| compound | space group | system | method | remark | top zone-centre optical mode [1/cm] |
|---|---|---|---|---|---|
| ZnMg3Se4 | No. 215 | - | PET-OMat-S (machine-learned potential) | without LO-TO splitting | 298 |
| In2CuAgNi2 | No. 156 | under biaxial strain of -2% in the (11-20) plane | r2SCAN meta-GGA | without LO-TO splitting | 225 |
| beta1-Cu3Al | Fm-3m | -0.75% uniaxial strain along [111] | r2SCAN meta-GGA | without LO-TO splitting | 311 |
| In3Ga2P2As3 | C2 | - | PET-MAD-S 1.6 (machine-learned potential) | without LO-TO splitting | 335 |